## the gas-phase oxidative addition Ir(EtCp)(CO) + SiH2Cl2 → Ir(SiH2Cl)(EtCp)Cl(CO)
ωB97X-D3(BJ) results
Ir Hirshfeld charge (product): 0.12 e